When the reaction O-[C6H12BO2]* + MoCl5 → O-MoCl4* + [C6H12BO2]Cl at a full inhibitor layer of pinacolborane (bound by HBpin + H* → BC6H12O2* + H2; 2.7 per nm²), less one molecule per cell, on amorphous Al2O3 with 7.2 OH per nm² (1.11 nm² cell) is calculated with r2SCAN+rVV10 (remark: an unconfirmed saddle; one patch of a glass that a learned potential made; the slab has a lower form), the reacting B-Cl distance at the transition state is 1.79 Å, the reacting Mo-O distance at the transition state is 1.80 Å, the reacting B-O distance at the transition state is 2.01 Å and the reacting Mo-Cl distance at the transition state is 3.91 Å.